Q: What does optB88-vdW//rev-vdW-DF2 give for SiHI2 adsorbed on Ru/Si-terminated CsCl-type RuSi(110) precovered with 3.1 PF3 per nm² (supercell area of 0.97 nm²) (remark: the same calculation in rev-vdW-DF2 missed its lab check on clean surfaces)?
A: The formation energy (against HI(g), SiH4(g) and H2(g)) is -2.92 eV and the change in adsorption energy from the clean surface (positive if weaker) is 0.52 eV.